Calculated properties

GGA-PBEsol gives GaNiYb(001) (Pnma) (film thickness 3.7 Å) a density of electronic states g(E) within roughly 0.2 eV on either side of the Fermi level of 2.363 states/eV per atom.
rev-vdW-DF2 gives VIr2Zn (P4/mmm) a density of electronic states g(E) within roughly 0.2 eV on either side of the Fermi level of 0.770 states/eV per atom and an average band velocity magnitude at E_F of 4.877 10⁵ m/s.
HISS predicts that a sheet of Ta7Se12 (C2/m) (1 layer) has a density of electronic states g(E) within roughly 0.2 eV on either side of the Fermi level of 0.304 states/eV per atom.
HISS predicts that Al2CNTa4(11-20) (P-3m1) (film thickness 4.5 Å) has a density of electronic states g(E) within roughly 0.2 eV on either side of the Fermi level of 0.346 states/eV per atom.